Simulation summary

PBEsol+SOC predicts that YInAlN₃ (space group P3m1) (-3% (0001) biaxial strain) has an electron effective mass of 0.42 m_e. r2SCAN gives Pb₄Sb₂S₅Te₂ (space group R3̄m) (uniaxial strain ∥ [11̄00]: -0.8%) an electron effective mass of 0.13 m_e. PBE gives CdAgPO₄ (space group Cmcm) (-1.5% (001) biaxial strain) an electron effective mass of 0.33 m_e. PBE gives AgCuBr₂ (space group R3m) (uniaxial strain ∥ [0001]: +2.25%) an electron effective mass of 0.14 m_e. PBEsol predicts that GeSiP₂O (space group Cc) has an electron effective mass of 0.40 m_e. r2SCAN gives a sheet of HfZrSe4 (+3% uniaxial strain along a shortest lattice vector) an electron effective mass of 0.34 m_e. PBEsol gives SrPbTi₂O₆ (space group I4̄2m) (remark: doubtful) an electron effective mass of 0.62 m_e. WC gives LaScO₃ (space group C2/m) (remark: doubtful) an electron effective mass of 2.76 m_e. LDA gives YCuSe₂ (space group P2₁/c) an electron effective mass of 0.21 m_e. PBE predicts that MgCdIn₄Se₈ (space group F4̄3m) has an electron effective mass of 0.05 m_e. PBEsol gives LiCrSSe (space group Cm) an electron effective mass of 0.64 m_e. optB88-vdW gives KBr (space group Fm-3m) (on the lattice of KCl) an electron effective mass of 0.37 m_e. Experimentally, unstrained KBr (Fm-3m) has an electron mass of 0.7 m_e (polaron, cyclotron resonance). LDA predicts that CdHg₂Zn₅S₈ (space group Pm) has an electron effective mass of 0.12 m_e. PBE gives Mg6SeTe5 (space group P-3m1) an electron effective mass of 0.21 m_e. PBE predicts that NaAgCl₂ (space group P3m1) has an electron effective mass of 0.39 m_e. r2SCAN gives SrPbHf₂O₆ (space group I4̄2m) (remark: doubtful) an electron effective mass of 0.47 m_e.